Al(N(CH3)2)F2 adsorbate on Al3Ti(110) with Al termination; rev-vdW-DF2; longest Al–F bond in the adsorbed species: 1.86 Å